DFT results

freestanding (001)-oriented ZrO2 thin film 6 cation layers thick, cut from the ferroelectric orthorhombic Pca2_1 phase, c as the polar axis, (1×2) cell, adsorbates: 2 OH⁻ (positive face) and 2 H⁺ (negative face), defects per 53 Å² cell: 2 Dy_Zr and 1 V_O, dopant site: outermost cation layer at the positive polar face by r2SCAN+rVV10 (remark: not checked against measurements; includes a lasting rearrangement of the host) → effective coordination number averaged over Dy sites 5.8, mean distance from Dy to its bonded neighbours 2.287 Å, average Bader charge on the dysprosium atoms 2.13 e, minimum Dy–Dy separation 3.70 Å, smallest separation between dysprosium and a vacant oxygen site 2.49 Å, average change in bond vectors far from the dopants 0.02 Å